orthorhombic PdNiSi$_2$ (Pmn2$_1$), (010) facet, 21.5 Å thick film by DFT-PBEsol -> workfunction 4.82 eV